1. Cu₂Ga₇Sr₃ in C2/m, no. 12: DFT-r2SCAN minimum nearest-neighbour distance 2.521 Å
2. Pb4CdTe5 in C2/m: DFT-HSE06 minimum nearest-neighbour distance 3.086 Å
3. Sc₃Te₄ in C2/m, no. 12: DFT-r2SCAN minimum nearest-neighbour distance 2.896 Å
4. IKO₃ in P2₁/m, no. 11: DFT-PBEsol minimum nearest-neighbour distance 1.822 Å
5. Ba8Au2P in C2/m: DFT-r2SCAN minimum nearest-neighbour distance 3.124 Å
6. CdC₄N₂H₄Cl₂ in C2/m, no. 12: DFT-r2SCAN minimum nearest-neighbour distance 1.082 Å
7. ScBi3S6 in P21/m: DFT-PBEsol minimum nearest-neighbour distance 2.632 Å
8. PSc₃Te in P2₁/m, no. 11: DFT-r2SCAN minimum nearest-neighbour distance 2.613 Å
9. AsTe₂ in C2/m, no. 12: DFT-r2SCAN minimum nearest-neighbour distance 2.594 Å
10. Au₆In₂Pd in C2/m, no. 12: DFT-r2SCAN minimum nearest-neighbour distance 2.834 Å
11. AuSnSb in P213, (001) surface, 6.6 Å film: DFT-r2SCAN (remark: doubtful: the cells may differ in a second way, such as a distortion that only some of them made, so their differences needn't come from the stated change) minimum nearest-neighbour distance 2.616 Å
12. Ga₂PdY₂ in C2/m, no. 12: DFT-r2SCAN minimum nearest-neighbour distance 2.529 Å
13. PtSc₂Sn in P2₁/m, no. 11: DFT-r2SCAN minimum nearest-neighbour distance 2.759 Å
14. Li3OsO4 in C2/m: DFT-r2SCAN (remark: not the ground state) minimum nearest-neighbour distance 1.913 Å